Computed values

orthorhombic Ba2AuSi (Cmcm, orthorhombic) / r²SCAN / mean imaginary part of the interband dielectric function from 800 to 2500 nm 18
monoclinic Na2GaAs2 (C2/m, monoclinic) / r²SCAN / formation energy from the elements -0.47 eV atom⁻¹
triclinic Ag10Ge4O13 (P-1, triclinic) / r²SCAN / 4d orbital population per Ag atom (occupied states) 9.8 / DOS-weighted average of E − E_VBM over occupied Ag 4d states -2.51 eV / 4s orbital population per Ge atom (occupied states) 0.5 / DOS-weighted average of E − E_VBM over occupied Ge 4s states -8.31 eV / 4p orbital population per Ge atom (occupied states) 1.0 / DOS-weighted average of E − E_VBM over occupied Ge 4p states -5.30 eV
tetragonal ordered Hf0.5Zr0.5PdCuGa (P-4m2, tetragonal) / r²SCAN / spectral reflectance R(λ) at 450 nm 41 % / spectral reflectance R(λ) at 550 nm 44 % / spectral reflectance R(λ) at 633 nm 51 % / spectral reflectance R(λ) at 650 nm 52 %
monoclinic Ni4CuN (C2/c, monoclinic) / r²SCAN / density of states at the Fermi energy 0.56 per eV per atom
trigonal Cs3Mg2HgF9 (P-3m1, trigonal) / r²SCAN shifted to the HSE06 gap / n_∞ 1.58 / ε_∞ 2.49 / index of refraction at 589 nm 1.59 / double refraction at long wavelengths 0.001 / birefringence Δn at 589 nm 0.001 / ν_d 68
tetragonal ordered CaAg2Ga0.5Al1.5 (P-4m2, tetragonal) / r²SCAN / L* (CIELAB colour) 91 / a* -4 / yellowness (b*) 9 / C* value in CIELAB color space 10
orthorhombic Zr6ZnC4 (Cmcm, orthorhombic) / r²SCAN / L* (CIELAB colour) 71 / a* 0.00 / yellowness (b*) -1 / C* value in CIELAB color space 1
orthorhombic ZrMnAl2 (Cmcm, orthorhombic) / r²SCAN / imaginary part of the dielectric constant due to interband transitions at 0.5 eV 27 / imaginary part of the dielectric constant due to interband transitions at 0.75 eV 26 / imaginary part of the dielectric constant due to interband transitions at 1 eV 30 / imaginary part of the dielectric constant due to interband transitions at 1.25 eV 32 / imaginary part of the dielectric constant due to interband transitions at 1.5 eV 30 / imaginary part of the dielectric constant due to interband transitions at 2 eV 23
trigonal Na2PaBr6 (P-31c, trigonal) / HSE06 / computed E_g (direct) 3.39 eV
tetragonal Ni2CuZn3 (P4/mmm, tetragonal) / r²SCAN / spectral reflectance R(λ) at 450 nm 41 % / spectral reflectance R(λ) at 550 nm 59 % / spectral reflectance R(λ) at 633 nm 67 % / spectral reflectance R(λ) at 650 nm 69 %
tetragonal NbVNi2 (P4/mmm, tetragonal) / r²SCAN / formation energy from the elements -0.12 eV atom⁻¹
monoclinic Sr2MnWO6 (C2/m, monoclinic) / r²SCAN+U / principal component of the electric field gradient at the strontium site -3.97 ×10²¹ V/m² / EFG asymmetry parameter η at the Sr site 0.53 / magnitude of the Sr quadrupole coupling constant 29.3 MHz / position of the highest-frequency peak in the strontium NQR spectrum 4.77 MHz / principal component of the electric field gradient at the manganese site -0.75 ×10²¹ V/m² / EFG asymmetry parameter η at the Mn site 0.58
monoclinic SrCaYRuO6 (Pc, monoclinic) / r²SCAN / bulk modulus 150 GPa
Mg4NiRh5 (P4/mmm) / r²SCAN / nearest-neighbour Ni–Rh distance 2.56 angstrom / nearest-neighbour Mg–Rh distance 2.66 angstrom
rhombohedral Y2MnAl3 (R-3m, rhombohedral) / r²SCAN / width of the hyperbolic frequency range 0.00 eV / mean imaginary part of the interband dielectric function from 800 to 2500 nm 35